DFT results

At the GGA-PBE level, Pb2Cd2Se2TeS (space group P4/mmm) shows a D(E) averaged from about 0.2 eV below to about 0.2 eV above E_F of 0.185 states/eV per atom.

According to PBE+rVV10L, tetragonal CoNi2Al3 (space group P4/mmm) (+2.25% shear strain between [100] and [001]) has a D(E) averaged from about 0.2 eV below to about 0.2 eV above E_F of 0.498 states/eV per atom, an elastic strain energy of 2.455 meV per atom and a shearing stress of 2.927 GPa.

According to r²SCAN, ZrTiNbN3 (space group P3m1) (+5.4% shear strain between [11-20] and [0001]) has a D(E) averaged from about 0.2 eV below to about 0.2 eV above E_F of 0.386 states/eV per atom.

At the GFN1-xTB (tight binding) level, rhombohedral PbSi3C2Ge2 (space group R3m) shows a D(E) averaged from about 0.2 eV below to about 0.2 eV above E_F of 0.205 states/eV per atom.

At the WC level, Ti6IrAg (space group Pm-3) shows a D(E) averaged from about 0.2 eV below to about 0.2 eV above E_F of 1.305 states/eV per atom.

According to GGA-PBE, monoclinic ordered Ta0.5Nb0.5MoAs2 (space group Pm) (-3.6% biaxial strain in the (001) plane, other dimensions held) has a D(E) averaged from about 0.2 eV below to about 0.2 eV above E_F of 0.549 states/eV per atom, an elastic strain energy of 49.95 meV per atom and an average in-plane stress (tensile positive) of -13.86 GPa.

At the GGA-PBE level, trigonal In2CoSn (space group P3m1) shows a D(E) averaged from about 0.2 eV below to about 0.2 eV above E_F of 0.778 states/eV per atom, a DOS spin polarization near E_F of -23.23 % and a largest local magnetic moment (spin contribution) of 0.839 μB.

At the r²SCAN level, Cs2HgBiCl6 (space group P4/mmm) shows a D(E) averaged from about 0.2 eV below to about 0.2 eV above E_F of 0.196 states/eV per atom.

At the r²SCAN level, Li2ZnVO4 (space group P-6m2) (remark: doubtful) shows a D(E) averaged from about 0.2 eV below to about 0.2 eV above E_F of 0.081 states/eV per atom.

According to GGA-PBEsol, tetragonal gallium antimonide (space group I-4m2) has a D(E) averaged from about 0.2 eV below to about 0.2 eV above E_F of 0.390 states/eV per atom, an avg. Fermi velocity v_F of 12.10 10⁵ m/s and an energy difference ΔE with respect to the wurtzite phase of 116.8 meV per atom.

According to GGA-PBEsol, HfTi2Si2 (space group I4/mmm) has a D(E) averaged from about 0.2 eV below to about 0.2 eV above E_F of 0.684 states/eV per atom.

According to r²SCAN, orthorhombic RuCoNi2Al5 (space group Pmm2) (at 16 GPa) has a D(E) averaged from about 0.2 eV below to about 0.2 eV above E_F of 0.457 states/eV per atom and a DOS spin polarization near E_F of -19.32 %.